First-principles data

Y-doped polar orthorhombic ZrO2 (Pca2₁) with Y on 6.25% of cation sites and charge-compensating vacancies on 1.56% of O sites, film orientation (111), biaxial strain 0%, one Zr30Y2O63 SQS, switching path: uniform, polar ↔ spacer layer swap by LDA (remark: the same calculation in r2SCAN+rVV10 missed its lab check; real films switch at far lower fields) -> intrinsic coercive field from max. dE/dP along the path, forward switching 8.0 MV/cm, Ec (intrinsic, max. path slope, backward) 6.3 MV/cm
the gas-phase reaction MoI4 + H2 → MoHI3 + HI by r2SCAN-D4//PBE0-D3(BJ) (remark: not checked against measurements; the saddle lies below the separated products; oxidative addition wasn't searched) -> one-step barrier height in enthalpy at 298 K with respect to the free reactants 125.3 kJ mol⁻¹
the gas-phase dissociation SeHBr⁻ → SeBr⁻ + H by ωB97M-V//ωB97X-D3(BJ) (remark: not checked against measurements) -> ΔE of dissociation at 0 K 2.37 eV
amorphous InGaZnO4 of low density (5.53 g/cm³), Ga atom (bonded to 4 O at 1.80 to 1.87 Å), defect-free, quenched sample 3 by r2SCAN with semicore states (remark: such values missed their lab check; a learned potential made the glass) -> ⁷¹Ga quadrupole coupling constant (C_Q) 15.1 MHz
SiIOC(CH3)(CHC(CH3)(O))* → acac* + SiI* on the Si-terminated IrSi(011) surface (b < a < c), acac: acetylacetonate by harmonic transition-state theory on RPBE//rev-vdW-DF2 (remark: an adsorbate has partly split; a much lower path may exist) -> log10 kb (s⁻¹ per site, unit coverages) at 300 °C 13.1
clean Si-Co-Si trilayer-terminated CoSi2(111), Cl atom (in CH3Cl2Si; bonded to Si) of reacted SiMeCl3 (split into CH3Cl2Si (on Co and Si) and Cl (on Co and Si)), 0.91 nm⁻² coverage by PBEsol ΔSCF on r2SCAN+rVV10 geometries (remark: its lab check passed, but had no case like this; other products may be lower) -> binding energy Eb of the chlorine 2p3/2 level with respect to the Fermi energy after calibration to one experimental line 198.85 eV
splitting of Si(CH3)(OH)2–OSi(OH)3 (a cluster mimicking low-k organosilica) at the Si–O bond by H3PO4 under aqueous conditions, microsolvated by 3 additional waters, etchant at 1 mol L⁻¹, second alternative to the lowest-energy path found, associative mechanism by ωB97M-V/C-PCM//B3LYP-D4 (remark: this method missed its lab check) -> ΔG‡(25 °C, largest rise from reactants or any earlier minimum) 99.8 kJ mol⁻¹
the reaction 31 Mo(s) + Mo(PhEt)2(g) → 16 Mo2C(s) + 10 H2(g), PhEt: ethylbenzene by r2SCAN+rVV10//rev-vdW-DF2 (remark: this method missed its lab check, putting depositions too far uphill) -> reaction energy (electronic) -7.02 eV, ΔrG at 200 °C, pi = 1 bar for every gas -14.62 eV, ΔrG at 300 °C, pi = 1 bar for every gas -15.66 eV, ΔrG at 400 °C, pi = 1 bar for every gas -16.75 eV
the aqueous equilibrium [Ni(NH3)5(H2O)]²⁺ + NH3 ⇌ [Ni(NH3)6]²⁺ + H2O by r2SCAN-D4/SMD//B3LYP-D4 with 12 explicit outer waters (remark: the same calculation in ωB97M-V/SMD missed its lab check; the method's mean absolute error on like measurements is 1.9 log units) -> log₁₀ K_bind (25 °C) -1.4
wurtzite GaN (space group P63mc, no. 186), substitutional silver on the gallium site (AgGa), 1E20 defects/cc, defect charge -2, free-carrier scattering off by PBEsol (partly with r2SCAN force constants) + T-matrix and Boltzmann transport (remark: the same calculation in r2SCAN missed its lab check on dopants that give free carriers; the defect's scattering is probably a little low) -> average phonon-defect scattering rate at 1 THz due to force-constant changes only 0.15 ns⁻¹, average phonon-defect scattering rate at 1.5 THz due to force-constant changes only 0.92 ns⁻¹, average phonon-defect scattering rate at 2 THz due to force-constant changes only 7.2 ns⁻¹, average phonon-defect scattering rate at 3 THz due to force-constant changes only 87 ns⁻¹, average phonon-defect scattering rate at 4 THz due to force-constant changes only 76 ns⁻¹, average phonon-defect scattering rate at 6 THz due to force-constant changes only 76 ns⁻¹
ZrRhSn (space group P-62m), r2SCAN structure by LAK + Boltzmann transport with a constant mean free path (remark: not checked against measurements) -> transverse orbital magnetoresistance Δρ/ρ at Bλ = 100 T nm (averaged over three axes) 0.81 %, transverse orbital magnetoresistance Δρ/ρ at Bλ = 1000 T nm (averaged over three axes) 31 %, three-axis-averaged longitudinal orbital magnetoresistance at Bλ = 100 T·nm 0.48 %, three-axis-averaged longitudinal orbital magnetoresistance at Bλ = 1000 T·nm 12 %
the reaction Ru(C2H5)Cl3* → RuCl3* + C2H5* on Ru(0001) by harmonic transition-state theory on rev-vdW-DF2 (remark: this method missed its lab check on barriers; further bonds break past the saddle) -> log10 k_fwd (s⁻¹) at 200 °C 7.7, log10 k_fwd (s⁻¹) at 300 °C 8.7, log10 k_fwd (s⁻¹) at 400 °C 9.3, log10 kb (s⁻¹ per site, unit coverages) at 300 °C 9.4
bixbyite In2O3 (space group Ia-3, no. 206), substitutional calcium on the indium site (CaIn), charge 0, spin 1/2, on the In site with 6 O at a mean 2.18 Å, about C1 symmetry, nucleus: O with 4 In at 2.13 to 2.29 Å, 2.73 Å from the atom with the most spin by HSE06 (remark: a lower, rearranged state exists) -> oxygen-17 hyperfine interaction tensor eigenvalue closest to zero 3.89 MHz, principal component of A(¹⁷O) with the second-largest magnitude 4.20 MHz, largest-magnitude principal value of the ¹⁷O hyperfine tensor -43.3 MHz, A_iso^core(¹⁷O) 13.7 MHz
reactant complex of the gas-phase ligand exchange RhCp(CO)2 + AlH3 → RhH(CO)2 + AlH2Cp, singlet state by PW6B95-D3(BJ)//ωB97X-D3(BJ) (remark: not checked against measurements) -> enthalpy at 298 K with respect to the infinitely separated reactants -68.3 kJ mol⁻¹
heavily doped GaAs (F-43m) with 3.12% substitution of As by C ([C] = 6.9×10²⁰ cm⁻³), neutral dopants in a periodic supercell, undoped r2SCAN lattice parameters, without SOC by HSE06 on r2SCAN geometries (remark: not checked against measurements) -> band velocity at the Fermi surface normalized to the undoped band's (corrected for the dopant array's band folding) 0.98, unfolded spectral weight at the Fermi level 96 %, site-projected band weight on C (Fermi surface) 1.3 %, site-projected band weight at the Fermi surface (replaced atom, before doping) 2.3 %
reaction SiI3* → SiI2* + I* on Si-terminated ZrSi2(021) (axes c < a < b) by harmonic transition-state theory on r2SCAN+rVV10//rev-vdW-DF2 (remark: the same calculation in rev-vdW-DF2 missed its lab check on barriers; no saddle, as the path falls straight to the products) -> log10 k_fwd (s⁻¹) at 200 °C 12.6, log10 k_fwd (s⁻¹) at 300 °C 12.6, log10 k_fwd (s⁻¹) at 400 °C 12.6, log10 kb (s⁻¹ per site, unit coverages) at 300 °C 3.8
W (space group Im-3m, no. 229), under (110)[1-10] shear, all other stress components relaxed by r2SCAN -> strain along the plane normal under 1.4% shear 0.0 %, strain along the plane normal under 3.5% shear 0.1 %, strain along the plane normal under 7% shear 0.3 %, strain along the plane normal under 10.5% shear 0.8 %, strain along the plane normal under 14% shear 1.6 %, strain along the plane normal under 15.8% shear 2.2 %
rutile SnO2 (space group P42/mnm, no. 136), substitutional nitrogen on the oxygen site (NO), charge +1, spin 1, about Cs symmetry, nucleus: Sn with 6 O at 2.05 to 2.11 Å, 4.96 Å from the atom with the most spin, mean of 2 alike by PBEsol on HSE06 geometries (remark: this charge is never the stable one) -> Voronoi spin population of the atom 0.000 electrons
OsF2 + O⁻ channel of DEA to gaseous OsOF2 by B2GP-PLYP-D3(BJ)//ωB97X-D3(BJ) (remark: not checked against measurements) -> thermochemical onset at 0 K 4.44 eV
ZB GaAs, substitutional yttrium on the gallium site (YGa), neutral charge state, defect density 1×10²⁰ cm⁻³ by r2SCAN + T-matrix and Boltzmann transport (remark: this method missed its lab check) -> average rate of phonon scattering by defects at 0.5 THz 0.16 ns⁻¹, average rate of phonon scattering by defects at 1 THz 4.9 ns⁻¹, average rate of phonon scattering by defects at 1.5 THz 210 ns⁻¹, average rate of phonon scattering by defects at 2 THz 100 ns⁻¹, average rate of phonon scattering by defects at 3 THz 49 ns⁻¹, average rate of phonon scattering by defects at 4 THz 4.3 ns⁻¹
amorphous WO3 slab with a surface OH density of 4.1 per nm², modeling the native oxide on tungsten, reaction O-H* + Ru(EtCp)2 → O-Ru(EtCp)* + EtCpH (Ru(EtCp)2 = bis(ethylcyclopentadienyl)ruthenium) at a full inhibitor layer of (dimethylamino)trimethylsilane (bound by SiMe3(NMe2) + H* → SiC3H9* + C2H7N; 2.7 per nm²), less one molecule per cell,, surface cell area 1.46 nm², p = 10 Pa by transition-state theory on optB88-vdW//r2SCAN+rVV10 (remark: not checked against measurements; no saddle was found; one patch of a glass that a learned potential made; the products lie above the transition state; with estimated vibrations) -> log10 of the net turnover frequency in s⁻¹ at 150 °C, neglecting competing reactions -20.9, log10 of the net turnover frequency in s⁻¹ at 250 °C, neglecting competing reactions -17.2, log10 of the net turnover frequency in s⁻¹ at 350 °C, neglecting competing reactions -14.7
CC(CF3)O(ads) → CF3CO(ads) + C(ads) on Rh(211) by optB88-vdW//rev-vdW-DF2 (remark: the same calculation in rev-vdW-DF2 missed its lab check) -> Ea from the adsorbed reactant 1.08 eV
α-cristobalite SiO2 (101) with silanol number αOH = 4.9 nm⁻² (single silanols), O atom (in a molecule with no bond to the surface; bonded to H and C; accepting an H bond from O, donating an H bond to O) of intact adsorbed 2,2,6,6-tetramethyl-3,5-heptanedione (enol), 0.61 nm⁻² coverage by HSE06 ΔSCF on r2SCAN+rVV10 geometries (remark: its lab check passed, but had no case like this) -> BE(O 1s) relative to E_vac of the surface prior to adsorption (single-line experimental calibration) 539.02 eV, O 1s binding energy shift relative to the substrate peak 1.07 eV
reaction RuO2* → RuO* + O* on Al-terminated RuAl(100) precovered with 20.5 O per nm², surface cell area 1.07 nm² by RPBE//rev-vdW-DF2 (remark: this method puts whole depositions too far uphill; the surface itself rearranges; the layer rearranges into a higher form than its reference, and a lower one may exist; an adsorbed state may be short-lived; the layer has a lower arrangement that the search missed; may include a further rebuilding of the surface) -> ΔE_rxn (species adsorbed separately) -3.61 eV